## BaAu₂GeTe₂S₂ [C2]
r²SCAN+rVV10 shifted to the HSE06 gap results
long-wavelength index of refraction: 2.85
optical permittivity ε_opt: 8.13
refractive index at 589 nm: 3.33
optical birefringence (λ → ∞): 0.285
birefringence value (Δn) at λ = 589 nm: 0.423
photon energy hν at the 1 per micron onset of direct absorption: 1.51 eV

## Ba5As2O2 [Fmmm]
r²SCAN+rVV10 shifted to the HSE06 gap results
long-wavelength index of refraction: 2.58
optical permittivity ε_opt: 6.67
refractive index at 589 nm: 2.88
optical birefringence (λ → ∞): 0.030
birefringence value (Δn) at λ = 589 nm: 0.352
photon energy hν at the 1 per micron onset of direct absorption: 1.46 eV

## Fr₂LiCr₃F₁₂ [R-3m]
r²SCAN+U shifted to the HSE06 gap results
long-wavelength index of refraction: 1.55
optical permittivity ε_opt: 2.41
refractive index at 589 nm: 1.57
optical birefringence (λ → ∞): 0.039
birefringence value (Δn) at λ = 589 nm: 0.041
Abbe number (νd): 64

## RbCrVI₆ [P312]
r²SCAN+U+rVV10 shifted to the HSE06 gap results
long-wavelength index of refraction: 2.11
optical permittivity ε_opt: 4.45
refractive index at 589 nm: 1.99
optical birefringence (λ → ∞): 0.126
birefringence value (Δn) at λ = 589 nm: 0.166
photon energy hν at the 1 per micron onset of direct absorption: 1.64 eV

## SiPN3 [Cc]
r²SCAN shifted to the HSE06 gap results
long-wavelength index of refraction: 1.94
optical permittivity ε_opt: 3.77
refractive index at 589 nm: 1.97
optical birefringence (λ → ∞): 0.095
birefringence value (Δn) at λ = 589 nm: 0.106
Abbe number (νd): 48

## K6Pd3Br4Cl8 [Amm2]
r²SCAN+rVV10 shifted to the HSE06 gap results
long-wavelength index of refraction: 1.78
optical permittivity ε_opt: 3.18
refractive index at 589 nm: 1.83
optical birefringence (λ → ∞): 0.259
birefringence value (Δn) at λ = 589 nm: 0.312
photon energy hν at the 1 per micron onset of direct absorption: 3.66 eV

## Li₃Y₂PuS₆ [C2/m]
r²SCAN shifted to the HSE06 gap results
long-wavelength index of refraction: 2.26
optical permittivity ε_opt: 5.10
refractive index at 589 nm: 2.36
optical birefringence (λ → ∞): 0.132
birefringence value (Δn) at λ = 589 nm: 0.169
photon energy hν at the 1 per micron onset of direct absorption: 2.72 eV

## C₆H₈Cl₃NO [P2₁/c]
r²SCAN+rVV10 shifted to the HSE06 gap results
long-wavelength index of refraction: 1.73
optical permittivity ε_opt: 2.98
refractive index at 589 nm: 1.76
optical birefringence (λ → ∞): 0.189
birefringence value (Δn) at λ = 589 nm: 0.212
Abbe number (νd): 27